First-principles data

Crystal; Space group; Method; Remark; Net magnetic moment [μB per atom]
hexagonal AlV2N; #194; r2SCAN; -; 0.0
tetragonal RhFe4Si; #123; r2SCAN; -; 0.0
hexagonal Fe3Mn3Si2B; #189; r2SCAN; -; 1.7
rhombohedral perovskite lanthanum gallate; -; HSE06; -; 0.0
tetragonal AlHg2CuTe4; #121; r2SCAN+rVV10; -; 0.0
rhombohedral ordered Hg0.8Zn0.2Te; #160; HSE06+D3; -; 0.0
rhombohedral ordered CdSe0.8S0.2; #160; r2SCAN; -; 0.0
Ti2VO5; Cmcm; r2SCAN+U; -; 0.4
monoclinic ordered Mg0.25Zn0.75O; #8; r2SCAN; -; 0.0
orthorhombic InYBa2Te5; #36; r2SCAN+rVV10; -; 0.0
tetragonal ZnAg2SiTe4; #121; HSE06+D3; -; 0.0
hexagonal Bi2Ge2Te5; #164; r2SCAN+D4; -; 0.0
orthorhombic magnesium orthovanadate; #64; HSE06; -; 0.0
hexagonal Ni3Mo4; #191; r2SCAN; -; 0.2
orthorhombic NbHfP; #62; r2SCAN; -; 0.0
orthorhombic Bi2RhSr; #63; r2SCAN+rVV10; -; 0.0
orthorhombic InGd2SbO7; #74; r2SCAN; -; 0.0
tetragonal CdC4O4; #140; r2SCAN; -; 0.0
wurtzite-derived MoZn3N4; -; r2SCAN+rVV10; -; 0.0
Sc4Ni3Ga; Im-3m; r2SCAN; -; 0.0
monoclinic potassium cyanamide; #12; optB86b-vdW; -; 0.0
Sr3ZnIn; P21/m; r2SCAN; -; 0.0
tetragonal Pt3Co2; #139; r2SCAN; -; 1.1
orthorhombic BeCd3O4; #31; r2SCAN; -; 0.0
tetragonal OsBaSi; #129; r2SCAN; the magnetic order is undecided; 0.0
cubic InHg2Ac; #225; r2SCAN+rVV10; -; 0.0
monoclinic Tl2TeI6; #14; r2SCAN+rVV10; -; 0.0
rock-salt yttrium monotelluride; -; r2SCAN+rVV10; -; 0.0
rhombohedral ZnHgTeS; #160; r2SCAN+rVV10; -; 0.0
delafossite palladium cobaltate; -; r2SCAN; -; 0.0
orthorhombic Ga2Ag4La; #65; PBEsol; -; 0.0
AgCuHgSiS4; Pc; r2SCAN; -; 0.0